Computed values

Mn$_3$TeO$_6$ (space group R$\bar{3}$) by LAK (remark: not the ground state) → largest atomic spin magnetic moment 4.536 Bohr magnetons